Computed values

InPtY (P-62m)
functional: DFT-r2SCAN
energy of formation: -1.13 eV/atom

CrH4Ti (R-3m)
functional: DFT-r2SCAN
volume: 7.0 Å³/atom